Simulation summary

When a Ge dangling bond (backed by two Ge and one Si) with B in place of the Ge near the interface of SiO2 on relaxed Si0.25Ge0.75(001) (0.5 Å from interface 2 on the Si₀.₂₅Ge₀.₇₅ side) is calculated with HISS (remark: one site in one model; one charge is only metastable; the same calculation in HSE06 missed its lab check), the (+2/+1) charge transition level above the VBM of Si₀.₂₅Ge₀.₇₅ is -0.29 eV, the (+2/0) charge transition level above the VBM of Si₀.₂₅Ge₀.₇₅ is -1.45 eV and the (+1/0) charge transition level above the VBM of Si₀.₂₅Ge₀.₇₅ is -2.62 eV.